Simulation summary

In on Si's site near the interface of SiO2 on Si0.75Ge0.25(001) strained to Si, 3.5 Å into the Si0.75Ge0.25 from interface 1
functional: HSE06
remark: one site in one model; one charge is only metastable; this method missed its lab check
thermodynamic charge-state transition energy (0/-1) from the valence band top of Si$_{0.75}$Ge$_{0.25}$: -0.05 eV

Ge vacancy near the interface of pseudomorphic Si on Si0.75Ge0.25(001), 2.1 Å into the Si0.75Ge0.25 from interface 1, at a site bonded to 4 Si
functional: TASK
remark: one site in one model; a nearby site is lower; a lower state of another sort isn't counted; the same calculation in HSE06 missed its lab check
thermodynamic charge-state transition energy (0/-1) from the valence band top of Si$_{0.75}$Ge$_{0.25}$: 0.39 eV
thermodynamic charge-state transition energy (-1/-2) from the valence band top of Si$_{0.75}$Ge$_{0.25}$: 0.47 eV